Computed values

orthorhombic Zr3AgN (Cmcm) was studied in r2SCAN, where its bulk modulus equals 143 GPa.